{"formula": "Y6RuI10", "sg": "P-1", "case": "neutral O interstitial, 34-atom cell", "xc": "r2SCAN meta-GGA", "net spin magnetisation per cell [μ_B]": 0.000, "largest local spin magnetic moment μ_spin [μ_B]": 0.222}
{"formula": "FrNiBr3", "sg": "P6_3/mmc, hexagonal", "case": "neutral Ni-on-Br antisite (Ni_Br), supercell of 30 atoms", "xc": "DFT (PBEsol)", "net spin magnetisation per cell [μ_B]": 11, "largest local spin magnetic moment μ_spin [μ_B]": 1.357}